When Pt₆AgZn₁₀ (space group P3̄1m, no. 162) is calculated with r2SCAN meta-GGA, the average QTAIM atomic volume of Pt is 20.1 Å3, the average QTAIM atomic volume of Ag is 16.7 Å3 and the average QTAIM atomic volume of Zn is 11.5 Å3. When Y₇FeI₁₂ (space group R3̄, no. 148) is calculated with r2SCAN+rVV10, the average QTAIM atomic volume of Y is 17.4 Å3, the average QTAIM atomic volume of Fe is 33.6 Å3 and the average QTAIM atomic volume of I is 47.4 Å3. We ran r2SCAN meta-GGA on TaCoSi (space group Pnma, no. 62) and found that its average QTAIM atomic volume of Ta is 13.4 Å3, its average QTAIM atomic volume of Co is 12.2 Å3 and its average QTAIM atomic volume of Si is 13.4 Å3. We ran r2SCAN meta-GGA on LaY₂Pd (space group P4/mmm, no. 123) and found that its average QTAIM atomic volume of La is 38.0 Å3, its average QTAIM atomic volume of Y is 21.4 Å3 and its average QTAIM atomic volume of Pd is 31.9 Å3. When Sc₄IrSb (space group P2₁/m, no. 11) is calculated with r2SCAN meta-GGA, the average QTAIM atomic volume of Sc is 13.8 Å3, the average QTAIM atomic volume of Ir is 34.2 Å3 and the average QTAIM atomic volume of Sb is 38.9 Å3. We ran r2SCAN meta-GGA on Sc₃AlGe₂ (space group Immm, no. 71) and found that its average QTAIM atomic volume of Sc is 12.2 Å3, its average QTAIM atomic volume of Al is 17.1 Å3 and its average QTAIM atomic volume of Ge is 30.9 Å3. When Ca₃AuIn₂ (space group P4/mmm, no. 123) is calculated with r2SCAN meta-GGA, the average QTAIM atomic volume of Ca is 15.0 Å3, the average QTAIM atomic volume of Au is 35.9 Å3 and the average QTAIM atomic volume of In is 39.5 Å3. When NiRhSe₄ (space group P2/m, no. 10) is calculated with r2SCAN+rVV10, the average QTAIM atomic volume of Ni is 10.6 Å3, the average QTAIM atomic volume of Rh is 15.2 Å3 and the average QTAIM atomic volume of Se is 21.6 Å3. When Cr₄GaGeC₂ (space group P6̄m2, no. 187) is calculated with r2SCAN meta-GGA, the average QTAIM atomic volume of Cr is 9.5 Å3, the average QTAIM atomic volume of Ga is 17.9 Å3, the average QTAIM atomic volume of Ge is 18.5 Å3 and the average QTAIM atomic volume of C is 10.2 Å3. When Ag₂Zn₂Ga₃ (space group C2/m, no. 12) is calculated with r2SCAN meta-GGA, the average QTAIM atomic volume of Ag is 18.5 Å3, the average QTAIM atomic volume of Zn is 14.7 Å3 and the average QTAIM atomic volume of Ga is 16.8 Å3. We ran r2SCAN+rVV10 on Rb₃La₂UTe₆ (space group C2/m, no. 12) and found that its average QTAIM atomic volume of Rb is 30.1 Å3, its average QTAIM atomic volume of La is 24.0 Å3, its average QTAIM atomic volume of U is 25.0 Å3 and its average QTAIM atomic volume of Te is 52.8 Å3. We ran r2SCAN meta-GGA on La₈RuIn₂ (space group C2/m, no. 12) and found that its average QTAIM atomic volume of La is 29.4 Å3, its average QTAIM atomic volume of Ru is 32.0 Å3 and its average QTAIM atomic volume of In is 40.8 Å3.